Simulation summary

compound & space group & functional & ΔH$_{f}$ [eV/atom] \\
\hline
SrAg2S2 & P-3m1 & HSE06 hybrid DFT & -1.03 \\
ordered Sn$_{0.5}$Ge$_{0.4}$Si$_{0.1}$ & I$\bar{4}$ & DFT-LDA & 0.06 \\
Al3 B4 N7 & R3m & DFT (PBEsol) & -1.07 \\
As4 Ni1 Pd3 Zn4 & P$\bar{4}$3m & HSE06 hybrid DFT & -0.38 \\